## Al0.367In0.633N (space group P6_3mc, #186), random mixed crystal
r²SCAN results
average In–N nearest-neighbor distance: 2.15 Å
average Al–N nearest-neighbor distance: 1.93 Å

## Ge1 I2 La2 (space group R-3m, #166), boron dopant on a germanium site, in the growth that favours it most
r2SCAN+rVV10 with HSE06 band edges results
defect formation energy with E_F halfway between the VBM and CBM: 2.34 eV

## Bi2 Ca1 O4 (space group C2/m, #12), self-trapped hole (STH)
r²SCAN results
E_trap: 0.43 eV
level position above the VBM: 1.22 eV
distortion energy E_dist: 0.79 eV
hopping energy barrier E_hop: 0.06 eV

## Ba1 O9 Te4 (space group C2/c, #15), lanthanum dopant on a barium site
r2SCAN with HSE06 band edges results
ZPL position for hole capture by a center of charge -1: 2.79 eV
E_rel (h⁺ capture at q = -1): 1.30 eV
mean energy of the phonons coupled to hole capture by a centre of charge -1: 44 meV
classical activation energy for non-radiative capture of a hole by the defect with charge -1: 0.43 eV
PL band maximum ħω_max for radiative capture of a VBM hole in charge state -1: 1.50 eV
full width at half maximum of the emission band at room temperature for hole capture at charge -1: 0.68 eV

## Ba1 Mg2 P2 (space group P-3m1, #164), (10-10)-oriented surface, terminated by half a layer of Ba over MgP
r2SCAN+rVV10 results
mean in-plane tensile surface stress: -0.2 N/m

## GdTi0.75Cr0.25O3 (space group Pnma), random alloy
HSE results
computed electronic band gap: 2.11 eV

## Ga2 S4 Te1 (space group I4/m, #87), fluorine dopant on a sulfur site, in the growth that favours it most
r2SCAN+rVV10 with HSE06 band edges results
remark: further charges may be stable
defect formation energy with E_F halfway between the VBM and CBM: 1.71 eV

## In1 P1, nitrogen dopant on a phosphorus site paired with a zinc dopant on an indium site
r²SCAN results
ΔE relative to the closest pair (lowest found, q = -1, d = 4.9 Å): -0.11 eV

## Mg6 O8 Sn1 (space group Fm-3m, #225), magnesium monovacancy
r2SCAN with HSE06 band edges results
remark: The perfect crystal gains by a distortion that a defect or a carrier set off in another calculation, so it is probably unstable at 0 K, and these numbers are for the undistorted form
zero-phonon energy for electron capture at a centre of charge -1: 3.56 eV
reorganisation energy λ for electron capture by a centre of charge -1: 1.27 eV
mean energy of the phonons coupled to electron capture by a center of charge -1: 61 meV
lower limit on the Huang–Rhys factor for electron capture by a center of charge -1: 20.9
classical nonradiative multiphonon (NMP) barrier for electron capture in charge state -1: 1.04 eV
photoluminescence peak energy for radiative recombination of a conduction-band electron with the defect in charge state -1: 2.29 eV

## Cl1 Gd1 Mo1 O4 (space group C2/m, #12), (110)-oriented surface, terminated by Cl over O, from the bulk band edges
HSE results
electron affinity: 5.29 eV

## Bi1 Si1 Te3 (space group P-31m, #162), interstitial hydrogen atom, in the growth that favours it most
r2SCAN+rVV10 with HSE06 band edges results
defect formation energy with E_F halfway between the VBM and CBM: 1.45 eV

## orthorhombic Ru2Ge3, (100)-oriented surface, terminated by Ge over 2 Ru, from the bulk band edges
r²SCAN results
electron affinity: 4.11 eV

## MnNbF6 (space group Fm-3m), neutral Mn vacancy, Mn-rich
r2SCAN+U results
formation energy E_f: 1.21 eV

## F6 Pt1 Zn1 (space group R-3, #148), (01-12)-oriented surface, terminated by half a layer of F over 2 F and ZnPt, from the bulk band edges
r²SCAN results
electron affinity: 6.41 eV

## Mg2Ti3O8 (space group P63mc), interstitial O
r2SCAN with HSE06 band edges results
(0/−2) transition level above the valence band: 2.63 eV
(0/−2) transition level below the conduction band: 1.76 eV

## moissanite-6H (SiC), interstitial silicon
HSE results
remark: further charges may be stable
(+4/+2) transition level above the valence band: 1.23 eV
(+4/+2) transition level below the conduction band: 1.69 eV